Computed values

gaseous c-C5H10, name: cyclopentane / ωB97X-D3(BJ) / Hirshfeld charge on each CH2 group 0.00 e
gaseous dioxane, name: 1,4-dioxane / ωB97X-D3(BJ) / Hirshfeld charge on each CH2 group 0.09 e / Hirshfeld atomic charge of each O -0.19 e